Formula & Space group & Case & Method & Result \\
\hline
Mg (magnesium) & Fm-3m & (311) facet, 5.4 Å film & r²SCAN & nearest-neighbor distance averaged over all atoms 3.036 Å; height difference between the highest and lowest nuclei in the film 3.650 Å; shortest interatomic contact 3.036 Å \\
2H-molybdenum ditelluride & - & two-dimensional crystal, 2 layers & r²SCAN+rVV10 & nearest-neighbor distance averaged over all atoms 2.720 Å; vertical height h between the lowest and highest atoms 10.69 Å; mean layer spacing 7.099 Å \\
(111)-oriented L12 Au3Ni surface & - & 4.6 Å film & PBEsol & nearest-neighbor distance averaged over all atoms 2.658 Å; height difference between the highest and lowest nuclei in the film 2.459 Å; shortest interatomic contact 2.658 Å \\
SnGeSe2 & Pmc21 & sheet, 1 layer & rVV10 & nearest-neighbor distance averaged over all atoms 2.664 Å; vertical height h between the lowest and highest atoms 2.739 Å; cell length a 4.157 Å; b lattice parameter 4.466 Å \\
AuMg & - & (110)-oriented film, about 9 Å thick, with Ag for the outermost Au & PBEsol & nearest-neighbor distance averaged over all atoms 2.807 Å; vertical height h between the lowest and highest atoms 7.100 Å; distance from a substituted site to the nearest host atom in the film 2.812 Å \\
hexagonal gallium(II) sulfide & - & two-dimensional crystal, 1 layer & PBE+D3(BJ) & nearest-neighbor distance averaged over all atoms 2.357 Å; vertical height h between the lowest and highest atoms 4.671 Å; cell length a 3.606 Å \\
(111)-oriented fcc copper surface & - & 22.7 Å film & PBEsol & nearest-neighbor distance averaged over all atoms 2.516 Å; height difference between the highest and lowest nuclei in the film 20.56 Å; shortest interatomic contact 2.508 Å \\
MgCd2Zn3O6 & - & (10-10) film, about 10 Å thick ({11-20} on the underlying hexagonal axes), with Cu for the outermost Cd & PBE & nearest-neighbor distance averaged over all atoms 1.957 Å; vertical height h between the lowest and highest atoms 8.071 Å; distance from a substituted site to the nearest host atom in the film 1.845 Å \\
(11-20)-oriented ordered Mg0.5Cd0.5S0.5Se0.5 surface & R3m & 6.2 Å film & PBEsol & nearest-neighbor distance averaged over all atoms 2.448 Å; height difference between the highest and lowest nuclei in the film 4.509 Å; shortest interatomic contact 2.376 Å \\
ordered In0.5Al0.5Se & - & two-dimensional crystal & PBEsol & nearest-neighbor distance averaged over all atoms 2.504 Å; vertical height h between the lowest and highest atoms 5.303 Å; cell length a 3.847 Å; b lattice parameter 20.03 Å; mean Al–neighbor distance (4 nearest neighbors) 2.500 Å \\
Bi2O2Se (bismuth oxyselenide) & I4/mmm & (100) facet, 3.9 Å film & PBE & nearest-neighbor distance averaged over all atoms 2.289 Å; height difference between the highest and lowest nuclei in the film 1.982 Å; shortest interatomic contact 2.117 Å \\
(010)-oriented ordered Zr0.5Hf0.5O2 surface & P2_1/m & 5.2 Å film & PBEsol & nearest-neighbor distance averaged over all atoms 2.006 Å; height difference between the highest and lowest nuclei in the film 3.649 Å; shortest interatomic contact 1.955 Å \\
AgAlCu & - & (100)-oriented film, about 8 Å thick, with Pt for the outermost Ag & PBE & nearest-neighbor distance averaged over all atoms 2.555 Å; vertical height h between the lowest and highest atoms 6.465 Å; distance from a substituted site to the nearest host atom in the film 2.517 Å \\
(11-20)-oriented GaMgO4Sc surface & R3m & 5.0 Å film & PBE & nearest-neighbor distance averaged over all atoms 1.943 Å; height difference between the highest and lowest nuclei in the film 3.673 Å; shortest interatomic contact 1.866 Å \\
(111)-oriented L12 Fe3Pd surface & Pm-3m & 8.6 Å film & PBE & nearest-neighbor distance averaged over all atoms 2.589 Å; height difference between the highest and lowest nuclei in the film 6.529 Å; shortest interatomic contact 2.562 Å \\
Pb3SnO4 & Pm & sheet, 1 layer & rev-vdW-DF2 & nearest-neighbor distance averaged over all atoms 2.206 Å; vertical height h between the lowest and highest atoms 2.784 Å; cell length a 4.679 Å; b lattice parameter 5.589 Å \\